DFT results

* monoclinic Na2RuO3 (space group C2/m): LDA (remark: doubtful) ΔH_f -1.70 eV/atom
* CsAuO2 (space group P63/mmc): MACE-MPA-0 (machine-learned potential) ΔH_f -0.49 eV/atom
* trigonal InAl5N3As3 (space group P3m1): PBE ΔH_f -0.42 eV/atom
* tetragonal HfZrS4 (space group P-4m2): PBEsol ΔH_f -1.40 eV/atom
* ZrCr4P2 (space group P42/mnm): PBE ΔH_f -0.62 eV/atom
* monoclinic GaAlO3: SevenNet-0+D3(BJ) (machine-learned potential) ΔH_f -2.55 eV/atom
* orthorhombic IrAgCuIn (space group Pmmm): LAK (remark: doubtful: it includes the strain energy of another functional's geometry) ΔH_f 0.10 eV/atom
* triclinic In2Ge4O11 (space group P-1): MACE-MPA-0+D3(BJ) (machine-learned potential) ΔH_f -1.68 eV/atom
* Co2NiSi6 (space group Cmcm): PBE+D2 (remark: doubtful: it includes the strain energy of another functional's geometry) ΔH_f -0.46 eV/atom
* trigonal Ga2PCl (space group P3m1): MS2 (remark: doubtful: it includes the strain energy of another functional's geometry) ΔH_f -0.20 eV/atom
* In2CN (space group P4/mmm): r2SCAN+SOC (remark: doubtful: it includes the strain energy of another functional's geometry) ΔH_f 0.75 eV/atom
* cubic ScAl3N4 (space group P-43m): PET-OMAD-S (machine-learned potential) ΔH_f -1.46 eV/atom
* orthorhombic InGaO3 (space group Pnma): PBEsol ΔH_f -1.77 eV/atom
* TiNiSi4 (space group R-3m): PET-OMat-S (machine-learned potential) ΔH_f -0.34 eV/atom
* cubic K2TaNbS6 (space group Fm-3m): revPBE (remark: doubtful: it includes the strain energy of another functional's geometry) ΔH_f -0.91 eV/atom
* hexagonal Co2Ni2GeSi (space group P-6m2): PET-OMat-S (machine-learned potential) ΔH_f -0.30 eV/atom
* tetragonal TiVFe2 (space group P4/mmm): LAK (remark: doubtful: it includes the strain energy of another functional's geometry) ΔH_f 0.12 eV/atom
* orthorhombic TiPtSi2 (space group Pmmm): PBE ΔH_f -0.58 eV/atom
* rhombohedral Na2LiOs2O6 (space group R-3): PBE ΔH_f -1.27 eV/atom
* tetragonal La2PtZn (space group P4/mmm): PBE ΔH_f -0.69 eV/atom
* rhombohedral Cr2CO (space group R-3m): LDA (remark: not the ground state) ΔH_f -0.72 eV/atom
* tetragonal TiTaRu2 (space group P4/mmm): r2SCAN ΔH_f -0.60 eV/atom
* trigonal Ti2SSeTe2 (space group P3m1): PBE (remark: doubtful: it includes the strain energy of another functional's geometry) ΔH_f -0.94 eV/atom
* BaCaTi2O6 (space group P4/mmm): PBE ΔH_f -3.09 eV/atom